First-principles data

[DFT-PBEsol] β-Si₃N₄(0001) with NH₂ and NH coverages of 6.0 and 6.0 nm⁻², band of the scissor of NH2 bonded to Si (3 modes per cell) at the reacting site before the step N-H* + Mo(NtBu)2(NMe2)2 → N-Mo(NtBu)2(NMe2)* + HNMe2, cell area 1.5 nm² (remark: not checked against measurements): IIR per cell (E ⊥ surface) = 88 km/mol
[rev-vdW-DF2] α-cristobalite SiO₂(101) with a single-silanol density of 4.9 nm⁻², band of the O-H stretch of weakly hydrogen-bonded OH bonded to La and Si (mixed with the O-H stretch of weakly hydrogen-bonded OH bonded to Si; one mode per cell) at the reacting site after the step La-O-H* + Hf(NMe2)4 → La-O-Hf(NMe2)3* + HNMe2 (earlier: LaCp3 binds at O-H and loses Cp as CpH, then H2O replaces the grafted group's Cp with OH, releasing CpH (twice)), cell area 1.6 nm² (remark: not checked against measurements; other bonds also changed, which the equation doesn't show; the product may have lower forms): IIR per cell (E ⊥ surface) = 0.8 km/mol
[DFT-PBEsol] Si(100)-(2×1) with the dangling bond of each dimer atom saturated by H, band of the antisymmetric C-H stretch of CH3 bonded to C (12 modes per cell) at the reacting site after the step Si-H* + Mo(NtBu)2(NMe2)2 → Si-Mo(NtBu)2(NMe2)* + HNMe2, cell area 1.2 nm² (remark: not checked against measurements; the product may have lower forms): IIR per cell (E ⊥ surface) = 24 km/mol
[rev-vdW-DF2] Rh(111) (clean), band of the antisymmetric C-H stretch of CH3 bonded to three Rh (2 modes per cell) at the reacting site after the step InMe3 → InMe2* + Me*, cell area 1.0 nm² (remark: not checked against measurements; the product may have lower forms): IIR per cell (E ⊥ surface) = 0.0 km/mol
[rev-vdW-DF2] OH-terminated amorphous InGaZnO₄ (6.9 OH nm⁻²), band of the bend of OH bonded to Ga and In (the 4th highest in wavenumber of 4 such; one mode per cell) at the reacting site before the step O-H* + O-AlCl2* → (O)2AlCl* + HCl (earlier: AlCl3 monomer binds at O-H and loses Cl as HCl), cell area 1.2 nm² (remark: not checked against measurements; one small patch, and a learned potential made the glass; other bonds also changed, which the equation doesn't show): IIR per cell (E ⊥ surface) = 1.9 km/mol
[DFT-PBEsol] hydroxylated monoclinic HfO2(-111), with 2.3 terminal OH and 2.3 bridging OH per nm², band of the bend of OH bonded to two Hf (the highest in wavenumber of 3 such; one mode per cell) at the reacting site after the step O-H* + Si2Cl6 → O-Si(SiCl3)Cl2* + HCl (SiCl3 = trichlorosilyl), 1.3 nm² cell (remark: not checked against measurements; the product may have lower forms): IIR per cell (E ⊥ surface) = 1.5 km/mol
[rev-vdW-DF2] Mo(110) (clean), band of the umbrella of CH3 bonded to three Mo (mixed with the antisymmetric deformation of CH3 bonded to three Mo; one mode per cell) at the reacting site after the step InMe3 → InMe2* + Me*, cell area 1.1 nm² (remark: not checked against measurements; the product may have lower forms): IIR per cell (E ⊥ surface) = 8.0 km/mol
[DFT-PBEsol] hydroxylated α-Al2O3(0001), with 15.3 bridging OH per nm², band of the antisymmetric C-H stretch of CH3 bonded to Si (the higher in wavenumber of 2 such; 2 modes per cell) at the reacting site after the step O-H* + O-SiMe2(NMe2)* → (O)2SiMe2* + HNMe2 (earlier: SiMe2(NMe2)2 binds at O-H and loses NMe2 as HNMe2), 1.4 nm² cell (remark: not checked against measurements; the product may have lower forms; rough, from few k-points): IR intensity per cell summed over both in-plane directions = 43 km/mol
[r2SCAN+rVV10] Ir(111) (clean), band of the skeletal bend at CH bonded to two C and Co (mixed with the antisymmetric Co-C stretch of CH bonded to two C and Co; the lower in wavenumber of 2 such; 2 modes per cell) at the reacting site after the step CoCp(CO)2 → Co(C5H5)(CO)* + CO*, cell area 1.0 nm² (remark: not checked against measurements; the product may have lower forms): IIR per cell (E ⊥ surface) = 1.4 km/mol
[r2SCAN+rVV10] otherwise H-terminated Ge(110), band of the scissor of BH2 bonded to Ge (one mode per cell) at the reacting site after the step BH3(g) → BH2* + H* (at two bonded surface atoms (bare Ge and bare Ge)), cell area 1.4 nm² (remark: not checked against measurements; the product may have lower forms): IIR per cell (E ⊥ surface) = 13 km/mol
[rev-vdW-DF2] Ru(0001) (clean), band of the umbrella of CH3 bonded to O (one mode per cell) at the reacting site before the step OMe* → H2C=O* + H* (earlier: OMe is adsorbed alone), cell area 1.0 nm² (remark: not checked against measurements): IIR per cell (E ⊥ surface) = 0.6 km/mol
[DFT-PBEsol] OH/H-terminated AlN(101̄0) (one OH on each surface Al, one H on each surface N), band of the bend of OH bonded to Al (mixed with the Al-O stretch of OH bonded to Al; 3 modes per cell) at the reacting site before the step O-H* + Hf(NMe2)4 → O-Hf(NMe2)3* + HNMe2, cell area 0.9 nm² (remark: not checked against measurements; rough, from few k-points): IR intensity per cell summed over both in-plane directions = 330 km/mol